DFT results

[r²SCAN] glassy InGaZnO₄, O atom (neighbours Ga at 1.81 Å (which has 4 O), Zn at 1.94 Å (4 O), Zn at 2.01 Å (3 O), Zn at 2.46 Å (5 O); 2.49 Å from the defect) at interstitial H (charge -1; as H on metal; nearest metals Zn at 1.7 Å, Zn at 1.8 Å, Ga at 3.0 Å, Ga at 3.0 Å and Zn at 3.2 Å) (remark: not checked against measurements; a learned potential made the glass; usually not the lowest form at this charge; without the cell's charged background, about 0.2 eV higher per unit of positive charge; with the core hole its sign may differ): O 1s XPS binding energy shift (initial-state approximation) referenced to the mean of all O sites in the defect-free film = -0.56 eV, O 1s BE shift (initial state only, same atom, defective minus pristine) = -0.70 eV
[rev-vdW-DF2] a 3-layer stack of H-MoTe2 in AbA CaC AbA stacking, sites lettered from the bottom, anions in capitals, doped by two symmetric gates, carriers at 300 K, atoms held fixed, steps are vacuum above minus below, each extrapolated to the plane midway between the outermost atoms (remark: the same calculation in r2SCAN+rVV10 missed its lab check): out-of-plane potential step at electron sheet concentration ns = 3×10¹³ cm⁻² = 0.0 mV
[RPBE//rev-vdW-DF2] NH₃* dissociation to NH₂* + H* on Cl/Rh(111) with 4.0 Cl atoms/nm², 1.01 nm² cell: activation barrier relative to the adsorbed reactant = 1.60 eV, reverse barrier referenced to the products adsorbed separately = 1.00 eV, transition-state energy relative to the gas-phase reactant = 1.09 eV, ΔEa,app (covered − clean), with gas-phase reference states = 0.16 eV
[r2SCAN-D4//PBE0-D3(BJ)] the gas-phase reaction Pt(CO)3(PH3) → Pt(CO)2(PH3) + CO (remark: not checked against measurements): bond dissociation enthalpy at 298 K = 83.4 kJ/mol